Calculated properties

ordered Hf0.5Zr0.5O2 in #7, Ta substituting for Hf neighboring La substituting for Hf, polar orthorhombic phase, Hf and Zr in alternate (001) planes, charge 0, atom: Ta with 7 O at 1.88 to 2.24 Å, part of the defect; HSE06 ΔSCF on r²SCAN geometries (remark: such values missed their lab check, which had only other elements; the frozen core may make Ta's shifts 10 to 20% too large); core-level Ta 4f binding-energy shift (relative to Ta on Hf's site at charge +1): -0.27 eV
2H-tungsten(IV) sulfide in #194, W-site vacancy neighboring Ta substituting for W, 2H polytype, at the measured lattice, charge -1, atom: Ta with 6 S at 2.40 to 2.46 Å and 1 W at 3.05 Å, part of the defect; r²SCAN ΔSCF (remark: such values missed their lab check, which had only other elements; the frozen core may make Ta's shifts 10 to 20% too large); core-level Ta 4f binding-energy shift (relative to Ta on W's site at charge -1): 0.35 eV; initial-state part of the Ta 4f shift (relative to Ta on W's site at charge -1): 0.34 eV; final-state (screening) part of the Ta 4f shift (relative to Ta on W's site at charge -1): 0.01 eV
TaN–monoclinic HfO2–TaN junction with all three layers (001)-oriented, Ta atom (bonded to 5 N at 1.97 to 2.53 Å; 2.0 Å from the defect's centre; in the electrode's outer plane) at an O vacancy (2.0 Å into the monoclinic HfO2(001) from the electrode's outer plane) in a stack; r²SCAN ΔSCF (remark: atoms' shifts narrowly missed their lab check; one small model of the interface; the stack has a lower, rebuilt form; atoms move off their sites); core-level Ta 4f binding-energy shift (relative to the same atom without the defect): -0.05 eV
amorphous Ta2O5 between TiN(001) electrodes with 5.2 more O per nm², Ta atom (bonded to 1 N at 1.88 Å and 4 O at 1.90 to 2.04 Å; bonded to the added N; 3.8 Å into the amorphous Ta2O5 from the electrode's outer plane) at N on O's site (2.0 Å into the amorphous Ta2O5 from the electrode's outer plane) in a stack; PBEsol ΔSCF on r²SCAN geometries (remark: atoms' shifts narrowly missed their lab check; one small model of the interface; the shift's zero is unsure by a few tenths of an eV); core-level Ta 4f binding-energy shift (relative to the mean line 3 to 5.5 Å from the metal in the amorphous Ta2O5 without the defect): -0.68 eV; initial-state part of the Ta 4f shift (relative to the mean line 3 to 5.5 Å from the metal in the amorphous Ta2O5 without the defect): -0.40 eV; final-state (screening) part of the Ta 4f shift (relative to the mean line 3 to 5.5 Å from the metal in the amorphous Ta2O5 without the defect): -0.28 eV